Within HSE12, Th3P4-type La₃Te₄ (+2% uniaxial deformation along [110]) (remark: doubtful: the result may owe much to the strain of another method's geometry) is found to have an electronic DOS in a window of about ±0.4 eV centered on the Fermi energy of 0.581 states/eV per atom.
Within r²SCAN, orthorhombic Au₂CdGeS₄ [#31] (lattice fixed to that of Ag₂CdGeS₄) (remark: doubtful) is found to have a k (589 nm) of 0.294.
Within GGA-PBEsol, cubic ZrCo₅ [#216] is found to have a net magnetization of 1.08 μ_B/atom.
Within r²SCAN, orthorhombic Au₃Ge [#44] is found to have an electronic DOS in a window of about ±0.2 eV centered on the Fermi energy of 0.336 states/eV per atom, an average Fermi velocity of 8.121 10⁵ m/s, a Hill-averaged shear modulus GH of 16.81 GPa, a Young's modulus E in the Hill approximation of 47.60 GPa, a relative total energy (Pmmn phase taken as zero) of -28.59 meV/atom and a ν_VRH of 0.416.
Ir2Ni [P-3m1] (+0.75% biaxial strain in the (11-20) plane) was studied in r²SCAN, where its electronic DOS in a window of about ±0.2 eV centered on the Fermi energy equals 1.199 states/eV per atom, its average Fermi velocity equals 4.205 10⁵ m/s, its ΔE vs. the undeformed cell equals 3.038 meV/atom and its average in-plane stress (tensile positive) equals 4.768 GPa.
trigonal NiCo₄Pd [#156] (lattice fixed to that of PtCo₄Pd) was studied in GGA-PBEsol, where its ⟨dNN⟩ equals 2.486 Å and its Ni-site bond length averaged over the 12 nearest neighbours equals 2.604 Å.
Within HSE, monoclinic Ba₂Si₃O₈ (dibarium trisilicate) [#4] (biaxially strained by +0.75% in the (001) plane) is found to have a me* of 0.46 m_0.
rhombohedral Pd₄B [#166] was studied in DFT-LDA, where its electronic DOS in a window of about ±0.2 eV centered on the Fermi energy equals 0.569 states/eV per atom.
rhombohedral CdH₁₂TeO₉ [#146] (under 3 GPa) was studied in HSE, where its volume equals 9.0 Å^3/atom.
monoclinic BaSnTi₂O₆ [#8] was studied in HSEsol, where its computed band gap equals 2.74 eV.
Within r²SCAN, rhombohedral Cr₃Zn₃O₈ [#166] (collinear up-up-down state) is found to have a net magnetization of 0.18 μ_B/atom.
Within GGA-PBEsol, tetragonal TaPd₆Al [#123] is found to have a volume of 14.6 Å^3/atom.
Within r²SCAN, monoclinic Li₂Ni₂TeO₆ [#12] (remark: not the ground state) is found to have a net magnetization of 0.36 μ_B/atom.
C2H18HgN2O12S2 [P-1] (at 1 GPa) was studied in HSE06+D3(BJ), where its me* equals 1.29 m_0.
K3Ag2AuAs2 [C2/m] (+2.4% biaxial strain in the (001) plane) was studied in PET-OMat-S (machine-learned potential), where its ΔE vs. the undeformed cell equals 2.966 meV/atom and its average in-plane stress (tensile positive) equals 0.635 GPa.
trigonal NbMoSe₄ [#164] (-0.75% uniaxial deformation along [112̄0]) was studied in rev-vdW-DF2, where its electronic DOS in a window of about ±0.4 eV centered on the Fermi energy equals 0.414 states/eV per atom, its ΔE vs. the undeformed cell equals 0.606 meV/atom and its axial stress under uniaxial loading (tensile positive) equals -1.096 GPa.